Relaxed structures from a DFT study of interstitial C near the interface of amorphous HfO2 on amorphous InGaZn4O7

They can include metastable forms and reference structures, such as a clean host or a free molecule. Learned potentials proposed many of the starting structures, and made any amorphous part.

A periodic cell (CGa11Hf40In11O157Zn44), relaxed in r2SCAN:
264
Lattice="11 0 0 0 11 0 0 0 26.5684" pbc="T T T"
Zn 10.106 0.831 0.038
O 4.519 8.622 -0.001
O 0.013 6.958 0.546
O 3.105 6.407 0.575
In 1.502 2.583 0.855
O 9.81 9.137 0.864
O 2.063 9.956 0.922
O 6.79 9.079 0.996
Zn 7.305 7.199 1.086
C 9.528 10.337 1.058
O 6.205 5.595 1.251
Zn 2.955 8.33 1.285
Zn 5.588 2.02 1.494
O 1.464 4.54 1.485
O 5.222 0.098 1.579
O 10.659 1.97 1.877
Zn 3.259 0.023 2.026
Zn 4.358 5.713 1.98
In 7.625 10.831 1.975
Zn 10.119 7.562 2.2
O 2.501 1.787 2.513
O 7.427 1.876 2.49
O 4.97 3.614 2.459
Zn 5.486 9.084 2.504
O 8.788 4.315 2.676
Zn 6.788 4.375 2.683
Ga 9.135 2.548 2.772
O 8.311 7.284 2.833
O 4.198 7.738 2.755
Zn 1.335 5.191 3.256
Zn 0.768 1.842 3.613
O 3.275 5.476 3.719
O 10.979 6.48 3.713
In 3.503 3.233 3.818
O 6.799 9.931 3.765
O 3.805 10.514 3.907
O 10.158 9.134 3.964
In 8.836 5.736 4.219
Zn 5.521 0.229 4.442
O 1.497 3.513 4.439
Zn 8.147 8.693 4.445
O 9.801 1.876 4.451
Ga 3.601 7.159 4.461
O 6.88 4.885 4.615
O 2.09 8.331 4.58
Zn 10.007 10.931 4.644
Ga 0.302 7.942 4.817
O 4.858 2.086 5.004
O 1.135 0.318 5.055
Ga 2.587 10.046 5.145
Zn 6.223 3.361 5.503
O 8.107 7.206 5.722
O 4.916 7.425 5.697
O 9.854 4.934 5.906
Zn 0.841 4.647 5.96
Zn 9.416 3.024 6.096
Zn 6.357 6.156 6.123
O 8.793 10.441 6.096
O 5.864 10.887 6.419
O 2.088 5.987 6.498
Ga 1.061 1.338 6.623
O 10.938 7.926 6.608
O 7.622 2.425 6.722
Zn 4.537 1.333 6.787
Zn 5.237 9.009 6.771
O 3.233 9.621 6.841
Ga 7.56 0.509 6.932
O 0.273 2.945 6.947
O 5.231 4.516 6.906
O 2.724 1.206 7.411
In 9.334 6.567 7.363
Zn 10.047 9.571 7.354
Zn 3.564 5.256 7.494
O 0.079 0.222 7.725
Zn 1.747 7.494 7.708
O 7.526 5.513 8.006
O 6.255 8.339 8.346
In 6.488 3.654 8.44
Ga 2.577 10.446 8.449
O 5.148 2.022 8.511
O 7.632 0.265 8.743
Zn 0.559 3.88 8.722
O 10.628 5.59 8.741
O 9.308 8.389 8.767
O 2.513 4.114 8.945
O 3.435 6.866 8.895
O 1.43 9.026 8.872
Zn 3.227 2.333 9.231
Ga 0.184 0.909 9.442
Zn 4.556 8.344 9.461
Zn 5.688 0.536 9.608
In 6.666 6.45 9.647
O 4.135 10.245 9.573
O 1.983 0.738 9.841
O 10.614 2.576 9.823
In 7.626 9.338 9.815
O 5.303 4.862 10.059
In 10.882 8.927 10.314
Zn 8.235 1.336 10.43
O 7.332 3.098 10.409
O 10.049 10.864 10.387
In 3.255 5.477 10.474
Ga 10.235 5.904 10.486
O 8.384 6.1 10.898
O 6.002 7.999 10.87
O 4.036 2.068 11.043
O 0.489 7.104 11.097
O 6.85 10.988 11.092
Zn 5.55 3.311 11.375
O 8.889 8.86 11.509
In 3.308 10.962 11.528
Zn 8.386 4.236 11.639
O 10.392 4.53 11.725
Zn 10.75 2.606 11.784
O 1.567 9.778 11.933
O 2.262 4.573 12.102
O 3.695 6.864 12.123
Zn 2.046 7.94 12.169
O 9.063 1.578 12.302
Zn 9.39 10.61 12.259
Zn 2.731 2.646 12.413
Zn 8.291 7.37 12.562
Ga 5.144 7.932 12.609
O 4.696 9.727 12.593
O 1.007 1.808 12.982
Zn 6.371 10.764 12.95
Zn 0.561 5.433 13.06
O 5.141 3.99 13.167
O 6.54 6.997 13.424
O 3.716 0.93 13.464
O 8.183 4.082 13.57
Zn 3.487 5.116 13.607
Zn 1.052 10.848 13.693
O 6.55 1.598 13.791
O 1.403 7.097 13.786
Ga 8.283 2.253 13.89
O 9.566 6.647 13.867
O 10.222 9.952 13.872
Zn 6.482 5.053 13.991
Zn 10.763 8.103 14.325
O 7.188 9.567 14.268
O 2.96 3.197 14.402
O 10.955 4.255 14.628
Zn 4.087 10.257 14.603
Hf 4.815 2.223 14.675
O 4.539 8.195 14.718
O 2.203 9.707 14.88
Hf 1.149 2.677 14.996
O 9.366 1.513 15.186
Hf 9.306 5.236 15.33
O 3.147 5.743 15.436
Hf 2.604 7.696 15.42
Hf 8.767 10.302 15.367
Hf 6.536 7.821 15.524
O 1.015 0.838 15.608
O 7.298 5.868 15.606
O 4.78 0.677 16.024
O 5.151 3.756 16.028
O 8.499 8.321 16.102
O 8.251 3.729 16.237
O 0.677 7.938 16.157
O 7.551 0.47 16.499
O 10.271 9.983 16.623
O 1.881 3.287 16.815
Hf 1.341 10.261 16.863
O 5.437 6.569 17.011
O 5.907 9.102 16.991
Hf 3.442 4.604 17.106
O 9.861 6.004 17.104
Hf 8.782 2.027 17.239
O 2.934 8.758 17.189
Hf 6.664 4.708 17.379
Hf 10.132 8.01 17.454
Hf 5.886 0.066 17.648
O 2.013 0.655 18.092
O 10.319 3.487 18.077
Hf 4.515 7.922 18.182
O 10.243 1.01 18.285
O 7.318 2.882 18.345
O 3.037 6.206 18.29
Hf 0.982 2.268 18.528
O 4.953 4.255 18.487
O 7.759 5.812 18.743
O 0.363 9.376 18.652
O 8.793 8.668 18.895
O 7.604 0.322 18.951
O 4.78 9.874 18.963
O 5.154 1.477 19.189
O 2.398 3.771 19.216
Hf 9.649 5.089 19.172
O 0.351 6.8 19.282
Hf 9.448 10.584 19.575
O 5.725 7.423 19.796
Hf 4.271 3.203 20.074
Hf 1.929 5.656 20.053
Hf 7.304 1.989 20.299
Hf 7.749 7.655 20.264
O 8.729 3.642 20.402
Hf 1.151 8.764 20.359
O 0.736 1.958 20.536
O 2.854 7.568 20.568
Hf 4.446 10.957 20.568
O 0.038 4.643 20.729
O 2.491 10.272 20.651
O 9.077 1.122 20.827
O 9.086 6.391 20.914
O 5.987 3.402 21.09
O 3.69 5.007 21.135
O 10.974 10.335 21.067
O 3.437 1.642 21.223
O 8.454 9.516 21.275
O 6.274 0.509 21.391
Hf 10.115 2.718 21.558
Hf 4.792 7.376 21.623
Hf 1.683 0.684 21.919
O 4.846 9.434 21.879
O 0.081 7.947 22.019
O 6.824 7.962 22.131
O 1.537 5.921 22.259
Hf 10.339 5.881 22.428
O 5.83 5.873 22.577
Hf 6.767 10.022 22.649
O 7.952 2.518 22.669
O 1.904 3.216 22.905
Hf 6.661 4.081 22.934
Hf 10.069 9.859 22.908
O 10.922 1.172 22.961
Hf 3.103 4.672 23.076
O 1.557 9.728 23.124
O 10.426 3.91 23.213
O 3.703 7.359 23.341
O 8.393 5.483 23.415
Hf 1.68 7.705 23.427
O 4.759 3.483 23.593
O 8.422 10.88 23.561
O 9.022 8.206 23.715
O 2.397 0.954 23.896
Hf 7.236 7.092 24.057
O 5.859 0.631 24.188
Hf 0.723 2.501 24.432
O 0.097 6.648 24.413
O 6.29 8.952 24.477
Hf 7.753 1.496 24.607
Hf 4.115 1.907 24.812
O 2.585 5.668 24.761
O 7.321 3.587 24.95
Zn 9.258 4.126 24.888
O 10.777 9.733 24.911
O 9.62 2.03 25.188
O 5.734 6.116 25.163
O 2.158 8.291 25.305
Hf 4.037 7.122 25.423
Hf 1.925 10.374 25.355
O 2.523 3.005 25.579
Hf 10.006 7.969 25.563
O 0.094 4.07 25.744
O 3.845 0.079 25.76
O 8.25 7.07 25.91
O 0.938 1.054 26.034
Hf 5.717 10.208 26.042
Zn 6.05 4.439 26.222
O 7.369 0.467 26.35
O 5.188 2.675 26.308
Hf 1.252 5.604 26.354

A periodic cell (CGa11Hf40In11O157Zn44), relaxed in r2SCAN:
264
Lattice="11 0 0 0 11 0 0 0 26.5684" pbc="T T T"
O 4.497 8.663 0.142
O 0 6.877 0.511
Zn 10.432 2.031 0.59
O 3.045 6.486 0.587
In 2.751 2.792 0.658
O 10.7 10.926 0.659
O 9.726 8.988 0.771
O 6.857 9.133 0.935
Zn 7.316 7.207 1.08
C 9.761 10.238 1.077
O 2.081 9.937 1.228
O 6.182 5.596 1.265
Zn 5.757 1.925 1.381
O 1.615 4.38 1.373
Zn 3.004 8.305 1.451
O 5.17 0.056 1.612
In 7.802 10.85 1.826
Zn 4.401 5.892 1.967
Zn 10.164 7.511 2.157
Zn 3.311 0.043 2.258
O 4.955 3.488 2.339
O 2.535 1.836 2.548
Ga 9.167 2.534 2.543
Zn 5.59 9.136 2.5
O 7.405 1.793 2.584
Zn 6.725 4.341 2.692
O 8.703 4.282 2.712
O 8.352 7.282 2.806
O 4.315 7.78 2.86
Zn 1.441 5.171 3.116
Zn 0.867 1.989 3.562
O 0.085 6.455 3.64
O 3.376 5.486 3.659
O 6.994 9.996 3.658
In 3.631 3.278 3.886
O 10.241 9.135 3.9
O 3.954 10.557 4.054
In 8.837 5.732 4.194
O 10.004 1.88 4.254
Zn 5.733 0.303 4.372
O 1.607 3.602 4.42
Zn 8.246 8.713 4.418
O 2.167 8.355 4.541
O 6.847 4.934 4.601
Ga 3.641 7.12 4.552
Zn 10.168 10.937 4.617
Ga 0.378 7.932 4.748
O 4.987 2.117 5.006
O 1.236 0.32 5.05
Ga 2.671 10.04 5.195
Zn 6.368 3.371 5.534
O 8.18 7.224 5.696
O 4.975 7.417 5.758
Zn 0.926 4.737 5.915
O 9.929 4.95 5.85
Zn 9.551 3.014 5.977
O 8.92 10.462 6.051
Zn 6.419 6.163 6.16
O 2.251 6.066 6.372
O 5.979 10.885 6.373
O 0.032 7.923 6.55
Ga 1.155 1.345 6.611
O 7.77 2.414 6.65
Zn 4.644 1.321 6.762
Zn 5.328 9.032 6.762
Ga 7.677 0.51 6.907
O 0.387 2.975 6.876
O 5.278 4.487 6.914
O 3.265 9.525 6.887
In 9.404 6.585 7.333
Zn 10.162 9.573 7.326
O 2.824 1.164 7.385
Zn 3.629 5.28 7.499
Zn 1.913 7.607 7.604
O 0.132 0.262 7.705
O 7.556 5.541 7.973
O 6.32 8.361 8.349
O 5.218 2.014 8.497
In 6.521 3.675 8.464
Ga 2.635 10.458 8.464
O 7.699 0.277 8.722
Zn 0.601 3.868 8.684
O 10.647 5.559 8.708
O 9.379 8.402 8.727
O 1.455 9.06 8.846
O 2.561 4.126 8.911
O 3.486 6.88 8.875
Zn 3.293 2.347 9.216
Ga 0.228 0.912 9.435
Zn 4.612 8.354 9.465
Zn 5.739 0.541 9.616
In 6.71 6.468 9.638
O 4.183 10.252 9.583
O 2.032 0.764 9.828
O 10.653 2.581 9.8
In 7.695 9.351 9.792
O 5.341 4.875 10.06
In 10.932 8.928 10.304
Zn 8.282 1.338 10.42
O 7.361 3.098 10.407
O 10.095 10.87 10.384
In 3.279 5.493 10.468
Ga 10.281 5.896 10.456
O 8.429 6.104 10.867
O 6.042 8.006 10.869
O 4.075 2.078 11.034
O 0.542 7.091 11.05
O 6.902 10.981 11.082
Zn 5.575 3.322 11.39
O 8.942 8.858 11.488
In 3.333 10.966 11.53
Zn 8.418 4.248 11.624
O 10.42 4.527 11.704
Zn 10.771 2.603 11.769
O 1.586 9.777 11.915
O 2.291 4.568 12.092
O 3.715 6.882 12.093
Zn 2.061 7.936 12.167
O 9.086 1.57 12.295
Zn 9.433 10.604 12.267
Zn 2.743 2.637 12.404
Zn 8.316 7.377 12.539
Ga 5.164 7.934 12.608
O 4.727 9.735 12.591
Zn 6.406 10.757 12.948
O 1.018 1.794 12.964
Zn 0.566 5.412 13.063
O 5.139 3.986 13.183
O 6.574 7.003 13.403
O 3.714 0.928 13.456
O 8.177 4.069 13.54
Zn 3.471 5.084 13.64
Zn 1.06 10.833 13.696
O 6.545 1.594 13.784
O 9.573 6.626 13.842
O 1.412 7.072 13.766
Ga 8.281 2.239 13.874
O 10.228 9.925 13.893
Zn 6.487 5.07 13.954
Zn 10.765 8.07 14.345
O 7.206 9.563 14.282
O 2.949 3.177 14.4
O 10.937 4.221 14.611
Zn 4.09 10.242 14.594
Hf 4.808 2.217 14.684
O 4.553 8.165 14.688
O 2.207 9.681 14.864
Hf 1.137 2.648 14.996
O 9.351 1.499 15.18
Hf 9.278 5.215 15.298
Hf 2.615 7.673 15.402
Hf 8.788 10.255 15.41
O 3.129 5.716 15.467
Hf 6.551 7.816 15.527
O 0.993 0.802 15.591
O 7.263 5.852 15.591
O 4.777 0.654 16.009
O 5.1 3.724 16.073
O 0.682 7.886 16.147
O 8.505 8.29 16.114
O 8.198 3.715 16.201
O 7.569 0.422 16.544
O 10.285 9.926 16.691
O 1.847 3.276 16.816
Hf 1.344 10.214 16.872
O 5.417 6.549 17.024
O 5.901 9.081 16.999
O 9.804 5.961 17.061
Hf 8.767 2.039 17.203
Hf 3.404 4.59 17.159
O 2.955 8.733 17.152
Hf 6.623 4.696 17.374
Hf 10.195 7.926 17.52
Hf 5.86 0.039 17.652
O 1.97 0.659 18.052
O 10.27 3.459 18.057
Hf 4.5 7.903 18.193
O 10.177 0.983 18.287
O 7.282 2.843 18.319
O 3.006 6.201 18.345
Hf 0.933 2.248 18.517
O 4.923 4.256 18.541
O 7.725 5.793 18.732
O 0.489 9.238 18.674
O 8.808 8.624 18.923
O 7.488 0.263 19.008
O 4.756 9.864 18.967
O 5.095 1.493 19.226
O 2.356 3.763 19.232
Hf 9.615 5.069 19.162
O 0.206 6.595 19.169
Hf 9.355 10.578 19.558
O 5.668 7.39 19.829
Hf 4.218 3.234 20.146
Hf 1.857 5.653 20.087
Hf 7.249 1.986 20.274
Hf 7.698 7.633 20.274
O 8.686 3.61 20.417
O 0.67 1.933 20.506
Hf 1.208 8.92 20.507
O 2.455 10.473 20.506
O 2.78 7.56 20.603
Hf 4.436 10.979 20.573
O 8.99 1.125 20.839
O 10.983 4.623 20.776
O 8.997 6.35 20.941
O 10.827 10.376 21
O 5.98 3.423 21.102
O 3.583 4.944 21.252
O 8.36 9.507 21.293
O 3.487 1.655 21.398
O 6.244 0.537 21.459
Hf 10.076 2.711 21.574
Hf 4.714 7.341 21.665
O 4.813 9.432 21.839
Hf 1.64 0.76 21.945
O 10.957 7.926 22.041
O 6.751 7.935 22.151
O 1.468 5.93 22.318
Hf 10.291 5.875 22.431
O 1.687 3.075 22.733
O 5.757 5.869 22.662
O 1.527 9.678 22.665
Hf 6.709 9.989 22.654
O 7.937 2.532 22.795
Hf 10.007 9.864 22.856
O 10.82 1.133 22.972
Hf 6.573 4.052 22.959
Hf 2.872 4.542 23.209
O 10.336 3.905 23.256
O 3.639 7.532 23.353
O 4.683 3.441 23.548
O 8.287 5.46 23.461
Hf 1.597 7.811 23.471
O 8.345 10.841 23.627
O 8.883 8.239 23.756
O 2.212 0.884 24.015
Hf 7.114 7.071 24.076
O 5.747 0.652 24.241
O 0.02 6.64 24.409
Hf 0.613 2.501 24.464
O 6.139 8.947 24.516
Hf 7.824 1.5 24.65
Hf 4.035 1.738 24.568
O 2.473 5.896 24.741
O 10.883 9.622 24.776
Zn 9.118 4.231 24.893
O 2.502 3.374 25.088
O 7.174 3.535 25.062
O 5.596 6.152 25.221
O 9.644 1.945 25.31
O 2.198 8.575 25.285
Hf 3.96 7.279 25.418
Hf 9.91 7.915 25.513
O 10.901 4.104 25.764
O 3.703 0.141 25.886
O 8.194 6.942 25.897
Hf 1.689 10.485 25.887
Hf 5.608 10.243 26.097
Zn 5.899 4.459 26.23
O 1.211 1.564 26.331
Hf 1.192 5.528 26.313
O 7.159 0.663 26.435
O 4.715 2.689 26.356

A periodic cell (CGa11Hf40In11O157Zn44, charge +2), relaxed in r2SCAN:
264
Lattice="11 0 0 0 11 0 0 0 26.5684" pbc="T T T"
O 3.298 6.357 0.366
O 0.223 6.642 0.438
In 1.343 2.462 0.957
O 6.794 9.07 0.981
O 2.097 9.938 0.955
Zn 7.359 7.221 1.091
Zn 2.986 8.27 1.069
O 6.258 5.631 1.279
O 5.288 0.083 1.519
O 1.611 4.447 1.477
O 10.386 8.908 1.539
Zn 5.753 1.992 1.571
Zn 4.414 5.789 1.921
Zn 10.085 6.682 1.887
In 7.902 10.663 1.896
Zn 3.305 0.031 2.004
O 10.666 1.844 2.09
C 9.855 9.592 2.41
O 7.566 1.651 2.497
O 2.546 1.771 2.535
Zn 5.486 9.194 2.528
O 5.155 3.554 2.561
O 4.221 7.801 2.618
Zn 6.843 4.483 2.745
O 8.466 7.139 2.718
O 8.822 4.298 2.756
Ga 9.148 2.522 2.884
Zn 1.44 5.172 3.224
O 3.363 5.524 3.636
Zn 0.828 1.869 3.71
O 0.032 6.417 3.665
O 10.271 9.462 3.692
O 6.85 9.987 3.737
In 3.565 3.244 3.769
O 3.874 10.537 3.903
In 8.802 5.817 4.303
Ga 3.654 7.235 4.344
Zn 5.588 0.326 4.4
O 1.586 3.551 4.465
O 2.119 8.396 4.458
O 9.786 1.981 4.616
Ga 0.347 7.96 4.596
O 6.888 4.944 4.681
Zn 10.008 0.094 4.869
O 4.884 2.107 5.022
Zn 7.741 8.958 5.042
O 1.127 0.336 5.09
Ga 2.617 10.085 5.116
Zn 6.213 3.407 5.522
O 4.966 7.522 5.583
O 8.033 7.276 5.772
Zn 0.85 4.736 5.941
O 9.853 5.039 5.947
O 8.725 10.389 6.114
Zn 9.41 3.138 6.212
Zn 6.295 6.178 6.195
O 10.839 8.053 6.336
O 2.099 6.088 6.447
O 5.89 10.89 6.388
Ga 1.067 1.433 6.635
Zn 4.551 1.341 6.783
O 7.613 2.469 6.766
Zn 5.177 9.034 6.799
O 3.199 9.584 6.822
O 0.323 3.062 6.946
O 5.191 4.551 6.913
Ga 7.545 0.565 6.978
O 2.725 1.185 7.381
In 9.332 6.648 7.384
Zn 10.214 9.601 7.406
Zn 3.514 5.279 7.487
Zn 1.819 7.606 7.614
O 10.906 0.413 7.652
O 7.502 5.548 7.99
O 6.246 8.366 8.324
Ga 2.566 10.477 8.431
O 5.131 2.028 8.504
In 6.455 3.682 8.452
Zn 0.553 3.936 8.745
O 10.619 5.64 8.731
O 9.332 8.42 8.729
O 1.251 9.142 8.675
O 7.622 0.29 8.764
O 2.514 4.141 8.921
O 3.393 6.936 8.882
Zn 3.209 2.352 9.227
Ga 0.133 0.957 9.419
Zn 4.57 8.361 9.479
O 4.092 10.249 9.559
Zn 5.646 0.571 9.657
In 6.668 6.458 9.659
O 1.937 0.757 9.796
O 10.594 2.627 9.818
In 7.634 9.36 9.799
O 5.278 4.884 10.043
In 10.898 8.959 10.341
O 7.307 3.119 10.405
O 10.036 10.882 10.371
Zn 8.199 1.354 10.454
In 3.231 5.516 10.451
Ga 10.241 5.933 10.486
O 8.387 6.119 10.887
O 6.005 8.016 10.86
O 4.03 2.044 11.022
O 0.526 7.122 11.049
O 6.824 10.988 11.094
Zn 5.529 3.325 11.364
O 8.892 8.873 11.486
In 3.28 10.96 11.529
Zn 8.384 4.252 11.623
O 10.388 4.551 11.714
Zn 10.731 2.621 11.778
O 1.544 9.756 11.877
O 2.25 4.566 12.059
O 3.694 6.861 12.111
Zn 2.044 7.929 12.186
O 9.05 1.582 12.298
Zn 9.381 10.621 12.262
Zn 2.72 2.646 12.384
Zn 8.279 7.394 12.553
Ga 5.135 7.933 12.61
O 4.674 9.719 12.573
O 1 1.765 12.931
Zn 6.351 10.751 12.956
O 5.122 3.977 13.147
Zn 0.569 5.415 13.057
O 6.535 7.006 13.411
O 3.691 0.904 13.461
O 8.156 4.072 13.544
Zn 3.475 5.102 13.565
Zn 1.031 10.815 13.682
O 6.529 1.587 13.786
O 9.552 6.644 13.838
O 1.392 7.075 13.784
Ga 8.258 2.244 13.891
O 10.206 9.933 13.873
Zn 6.449 5.059 13.959
Zn 10.752 8.081 14.333
O 7.175 9.577 14.282
O 2.934 3.179 14.359
O 10.931 4.216 14.583
Zn 4.071 10.24 14.606
Hf 4.794 2.203 14.66
O 4.532 8.193 14.716
O 2.185 9.667 14.848
Hf 1.113 2.627 14.934
O 9.346 1.498 15.181
Hf 9.267 5.2 15.253
O 3.153 5.72 15.388
Hf 2.607 7.665 15.425
Hf 8.764 10.288 15.387
Hf 6.528 7.822 15.532
O 0.99 0.799 15.6
O 7.264 5.858 15.572
O 4.774 0.67 16.03
O 5.137 3.743 15.997
O 8.477 8.308 16.108
O 8.202 3.705 16.201
O 0.671 7.924 16.155
O 7.559 0.448 16.55
O 1.864 3.215 16.733
O 10.255 9.949 16.659
Hf 1.326 10.205 16.833
Hf 3.415 4.549 17.031
O 9.785 5.962 17.024
O 5.462 6.594 17.029
O 5.89 9.101 17.024
Hf 8.765 2.044 17.241
O 2.946 8.754 17.17
Hf 6.657 4.729 17.346
Hf 10.129 7.949 17.465
Hf 5.876 0.052 17.654
O 10.32 3.451 18.02
O 2.005 0.577 18.102
O 3.005 6.197 18.181
Hf 4.502 7.927 18.204
O 10.219 0.988 18.302
Hf 0.997 2.223 18.446
O 7.334 2.921 18.37
O 4.947 4.282 18.415
O 0.417 9.286 18.641
O 7.762 5.847 18.755
O 8.796 8.651 18.922
O 7.572 0.332 19.024
O 4.738 9.889 19.005
O 2.405 3.745 19.051
Hf 9.677 5.078 19.089
O 0.24 6.637 19.074
O 5.189 1.478 19.203
Hf 9.41 10.594 19.567
O 5.696 7.388 19.844
Hf 1.917 5.654 19.892
Hf 4.283 3.217 19.972
Hf 7.745 7.543 20.229
Hf 7.305 2.05 20.359
O 8.773 3.633 20.399
O 2.9 7.588 20.446
Hf 1.246 8.897 20.36
O 0.807 1.964 20.488
Hf 4.507 0.018 20.608
O 0.108 4.613 20.65
O 9.071 1.134 20.884
O 9.137 6.352 20.888
O 2.566 10.312 20.925
O 3.554 4.882 20.969
O 10.978 10.393 21.024
O 5.963 3.553 21.055
O 3.487 1.718 21.236
O 8.468 9.45 21.319
O 6.294 0.553 21.494
Hf 10.204 2.732 21.469
Hf 4.73 7.438 21.646
O 4.993 9.444 21.821
O 0.211 7.952 21.87
Hf 1.742 0.854 21.997
O 1.611 5.939 22.172
O 6.841 7.729 22.198
Hf 10.454 5.857 22.315
Hf 6.872 9.911 22.558
O 7.708 2.578 22.655
O 5.087 5.783 22.775
O 10.892 1.192 22.946
O 1.802 3.127 22.872
Hf 3.124 4.578 22.905
Hf 10.114 9.994 22.874
Hf 6.516 4.219 22.964
O 10.334 3.946 23.129
O 1.235 9.781 23.333
O 8.204 5.546 23.37
Hf 1.66 7.721 23.411
O 3.653 7.915 23.406
O 8.409 10.947 23.507
O 4.702 3.378 23.638
O 9.28 8.3 23.782
O 2.363 0.978 24.016
O 0.098 6.564 24.25
Hf 7.566 7.275 24.261
O 5.809 0.748 24.515
Hf 7.686 1.599 24.459
Hf 0.607 2.518 24.468
O 2.716 5.751 24.535
O 6.476 9.045 24.466
Zn 9.187 4.214 24.812
O 7.261 3.641 24.947
Hf 4.053 1.976 25.011
O 9.549 2.091 25.057
O 6.032 6.224 25.224
Hf 4.255 7.053 25.184
O 10.591 9.954 25.309
O 1.662 8.287 25.39
Hf 1.84 10.414 25.475
Hf 10.409 7.961 25.61
O 2.375 3.176 25.661
O 10.98 4.112 25.676
O 3.768 0.17 25.92
O 0.746 1.071 26.096
O 8.587 7.182 26.057
Hf 5.712 10.266 26.073
Zn 9.762 0.48 26.154
Hf 1.512 5.32 26.223
Zn 6.112 4.46 26.298
O 4.455 8.676 26.252
O 7.753 0.363 26.362
O 5.133 2.78 26.471
